First-principles data

With PBE0-D3(BJ), we obtain for gaseous AsH2(tBu) a distance from the central As to the ligand H atom of 1.522 Å, a distance from the central As to the ligand C atom of 1.999 Å, an intrinsic atomic orbital charge on the central As of 0.17 e and a QTAIM atomic charge q(As) at the central atom of 0.78 e.
Calculations on the reaction [C5H7O2]* + Ru(tmm)(CO)3 → [C5H7O2]Ru(tmm)(CO)2* + CO (Ru(tmm)(CO)3 = tricarbonyl(trimethylenemethane)ruthenium) at a full inhibitor layer of acetylacetone (enol) (bound by Hacac + OH* → C5H7O2* + H2O; 3.6 per nm²) on amorphous Al2O3 with 7.2 OH per nm² (1.11 nm² cell) with r²SCAN+rVV10 (remark: an unconfirmed saddle; one patch of a glass that a learned potential made; the slab has a lower form) yield a Bader charge of the reacting O atom at the transition state of -1.21 e, a Bader charge of the reacting Ru atom at the transition state of 0.89 e and a Bader charge of the reacting C atom at the transition state of 1.14 e.
Calculations on the reaction Mo(Cp)* + O* → Mo* + cyclo[CH(O)CHCHCHCH]* on Mo(110) with RPBE//rev-vdW-DF2 (remark: this method puts whole depositions too far uphill) yield a ΔrE for separately adsorbed species of 1.53 eV.
Calculations on the reaction Sc(CH3)Cp2* + H* → ScCp2* + CH4* on Al/Sc-terminated Al3Sc(111) with harmonic transition-state theory on rev-vdW-DF2 (remark: this method missed its lab check on barriers; the barrier may be far too high, as the path may not begin at the reactant's lowest pose) yield a log10 of the forward rate constant in site⁻¹ s⁻¹ at 200 °C and unit coverages of -1.0, a log10 of the forward rate constant in site⁻¹ s⁻¹ at 300 °C and unit coverages of 1.7, a log10 of the forward rate constant in site⁻¹ s⁻¹ at 400 °C and unit coverages of 3.6 and a log10 kb (s⁻¹ per site, unit coverages) at 300 °C of -2.1.
Calculations on the gas-phase dissociative ionization e⁻ + LaOF → LaO⁺ + F + 2 e⁻ with PBE0-D3(BJ)//ωB97X-D3(BJ) (remark: not checked against measurements) yield a thermodynamic threshold (T = 0 K) of 11.29 eV.
With DFT (r2SCAN), we obtain for an extra Al atom in amorphous Ta2O5 (Fermi level at mid-gap) (remark: not checked against measurements; a learned potential made the glass) a thermodynamically stable charge state of 3 e.
With r²SCAN+rVV10, we obtain for polar orthorhombic (Pca21) ZrO2 with Mg on 3.12% of the cation sites and compensating vacancies on 1.56% of the O sites ((111) film at -3% biaxial strain, one quasi-random Zr31MgO63 cell, uniform polarization reversal with oxygen crossing the cation planes, through Pbcm) a mean displacement of the anion sublattice relative to the cation sublattice of 0.687 Å and an average effective charge carried by an anion during switching of -1.98 e.
Calculations on gaseous [(LiH)2]⁻ (doublet, rearranged, anion of: lithium hydride dimer) with ωB97X-D3(BJ) (remark: the ion is at best metastable) yield a zero-point vibrational energy (ZPVE) of 0.263 eV, a lowest normal-mode frequency (harmonic) of 146 1/cm and a maximum harmonic vibrational wavenumber of 1543 1/cm.
With rev-vdW-DF2, we obtain for Re_W with adjacent adsorbed H in monolayer 2H-WSe2 without substrate (remark: the same atoms are lower as another defect; not checked against measurements) a pair binding energy (positive means attraction) for neutral defects of 1.04 eV.
With optB88-vdW//rev-vdW-DF2, we obtain for the reaction SiF3I* → SiF2I* + F* on Si-terminated CoSi2(111) (remark: not checked against measurements) a ΔrE for separately adsorbed species of -0.47 eV.
Calculations on Al(CH3CH(CH2)CH3)Br* → Al(CH3CH(CH2)CH3)* + Br* on Al-terminated Al3Ta(110) with harmonic transition-state theory on RPBE//rev-vdW-DF2 yield a log10(k1/s⁻¹), forward step, T = 200 °C of 9.0, a log10(k1/s⁻¹), forward step, T = 300 °C of 9.7, a log10(k1/s⁻¹), forward step, T = 400 °C of 10.1 and a log10 kb (s⁻¹ per site, unit coverages) at 300 °C of 12.1.
Calculations on the (33-67)[1-100] symmetric tilt grain boundary in hcp Ru with DFT (PBEsol) (remark: the same calculation in r2SCAN missed its lab check) yield a GB energy of 1.946 J/m^2.
Calculations on the attack of HF(aq) that breaks the Si–N bond of SiF3-N(SiH3)2 (a cluster representing silicon nitride) (with 3 extra explicit water molecules and 1 M etchant, via an associative route) with LC-ωPBE-D3(BJ)/SMD//B3LYP-D4 (remark: this method missed its lab check; the change with temperature is unreliable; ωB97M-V's Si-N barriers are far below those from measured etch rates) yield a log10 of the Eyring rate constant per bond (s⁻¹) at 80 °C and 1 M etchant of 6.1.
With HSE06 + one-dimensional multiphonon theory, we obtain for As replacing Si in beta-silicon nitride (overall spin moment 1 μB when the defect charge is -2, 0 μB when it is -3) (remark: it has rearranged away from the named sites; one charge is never the lowest (negative U); other routes probably dominate; the repulsion is overstated; such values missed their lab check badly, and real capture can be far faster) a direct MPE electron capture cross section at 300 K (initial charge -2) of 1e-21 cm², a direct MPE electron capture cross section at 150 K (initial charge -2) of 3.7e-23 cm², a direct MPE electron capture cross section at 450 K (initial charge -2) of 4.6e-21 cm², a direct multiphonon electron capture coefficient at 300 K for the defect in charge state -2 of 1.4e-14 cm³/s and an apparent activation energy for thermally activated electron capture, from σn(T) near 300 K, capture at charge -2 of 0.11 eV.
With r²SCAN on HSE06 geometries, we obtain for a N interstitial in cubic boron nitride (charge +1, spin 1, about D2d symmetry, nucleus: B with 4 N at 1.56 to 1.59 Å, 3.85 Å from the atom with the most spin, mean of 4 alike) a nuclear quadrupole coupling constant of ¹¹B of 0.37 MHz and an atomic spin population (Voronoi partitioning) of 0.000 electrons.
With ωB97M-V//ωB97X-D3(BJ), we obtain for the gas-phase dissociative ionization e⁻ + InH(OMe) → In(OMe)⁺ + H + 2 e⁻ (remark: not checked against measurements) a thermodynamic threshold (T = 0 K) of 9.14 eV.
With rev-vdW-DF2, we obtain for SiI2N(C(CH3)(NCH(CH3)2))(CH(CH3)2) adsorbed on Si-terminated NiSi2(111) (remark: this method missed its lab check) a formation energy referenced to gas-phase CH4, NH3, SiH4, HI and H2 of 3.58 eV.
With HSE06 on r²SCAN geometries, we obtain for an O atom (bonded to 2 Ga and 2 Zn; 3.75 Å from the defect) at interstitial H (charge +1; as a hydroxyl; nearest metals Ga at 2.4 Å, Ga at 2.4 Å, Ga at 2.7 Å, Ga at 2.8 Å and Ga at 3.2 Å) in amorphous multicomponent oxide with In, Ga and Zn cations in a mole ratio of 1:2:1 (remark: such values missed their lab check; a learned potential made the glass; includes a lasting rearrangement of the glass) a ¹⁷O QCC (C_Q) of 4.16 MHz.
With DD-PBE0 on HSE06 geometries, we obtain for the N-H pair (N_{i}–H_{i}) in wurtzite gallium nitride (P6_3mc) (charge +1, spin 1/2, about C1 symmetry, nucleus: Ga with 4 N at 1.90 to 1.94 Å, 1.92 Å from the atom with the most spin) (remark: the isotropic part lacks core polarization) a Fermi contact term for ⁶⁹Ga of -57.2 MHz and an axial hyperfine coupling constant b of ⁶⁹Ga (with A∥ = a + 2b) of -1.63 MHz.
Calculations on the reaction Co(iPr-amd)2* → Co(CH3CH(CH2)NC(CH3)NCH(CH3)CH3)(iPr-amd)* + H* on Co(0001) (iPr-amd: N,N'-diisopropylacetamidinate) with rev-vdW-DF2 (remark: this method missed its lab check) yield an activation energy from the adsorbed reactant of 0.87 eV and a transition-state level on the energy profile, with the gas-phase reactant as zero of -2.16 eV.
With r²SCAN+rVV10, we obtain for a neutral S atom on Si's site in H-passivated Si(110) (1.25 nm² slab cell) a ⟨d(S–host)⟩ for S in atomic layer 2 of 2.44 Å, a mean S–host bond distance with S in the 3rd atomic layer of 2.46 Å, a mean length of the S atom's bonds to the host (in the fourth atomic layer) of 2.46 Å, a d_avg of the S–host bonds with S in atomic layer 6 of 2.46 Å and a mean length of the S atom's bonds to the host (in the top atomic layer, without that site's H) of 2.30 Å.
With DFT (r2SCAN), we obtain for an O atom (bonded to 1 In, 1 Ga and 1 Zn; 3.62 Å from the defect) at an O vacancy (charge +2; the missing O was bonded to 2 In and 1 Ga; nearest metals In at 2.3 Å, In at 2.5 Å, Ga at 3.0 Å, In at 3.2 Å and Ga at 3.4 Å) in glassy InGaZnO4 (remark: not checked against measurements; a learned potential made the glass; without the cell's charged background, about 0.2 eV higher per unit of positive charge; with the core hole its sign may differ) an initial-state ΔBE(O 1s) vs. the O mean in the defect-free film of 0.07 eV and an initial-state O 1s core-level binding energy shift relative to the same atom in the defect-free structure of 0.01 eV.
Calculations on the gas-phase reaction Ru(EtCp)2 + H2O → Ru(EtCp)(OH) + EtCpH with ωB97M(2)//PBE0-D3(BJ) (remark: not checked against measurements; the saddle lies below the separated products; the barrier from the reactants' complex may be much higher) yield a Δ‡H (one step, 298 K, from separated reactants) of 212.2 kJ/mol.
Calculations on V on Ga's site in zinc-blende GaAs (F-43m) (neutral, 2 unpaired electrons, 1e20 defects/cm³) with PBEsol (partly with r²SCAN force constants) + T-matrix and Boltzmann transport (remark: the same calculation in r2SCAN missed its lab check; leaves out scattering by the defect's spin or reorientation; from a small supercell, whose images affect the defect strongly) yield a kL (T = 200 K) of 40.2 W m⁻¹ K⁻¹, a kL (T = 400 K) of 20.7 W m⁻¹ K⁻¹ and a kL (T = 600 K) of 13.7 W m⁻¹ K⁻¹.